Simulation summary

crystal, symmetry, case, method, remark, result
Al4CoLa, #51, uniaxial [001] strain of -1.6%, DFT-PBEsol, -, calculated band-gap energy 0.00 eV
ZrSSe, #156, -, PBE+D3(BJ), doubtful, "relative permittivity εr (electronic contribution, averaged over directions) 12.73"